compound	symmetry	functional	density [g/cm³]	cohesive energy [eV/atom]	states at Fermi level [per eV per atom]
BaLa$_8$ intermetallic	P$\bar{3}$	r2SCAN+rVV10	5.77	4.01	0.97